MgMnF4 in C2/c; r²SCAN+U; quadrupole coupling size (Mn) 24.9 MHz; highest NQR line (Mn) 7.34 MHz